formula	case	method	remark	adsorption energy prior to reaction, negative for binding [eV]
otherwise H-passivated Si(001)-2×1 surface	reaction SiCl2(g) → SiCl2* (addition to dangling bonds; the Si atom bridges the two sites) at the two atoms of one dimer (bare Si and bare Si), 2.36 nm² cell	RPBE//r2SCAN+rVV10	not checked against measurements; one of the step's bonds has already formed	-1.31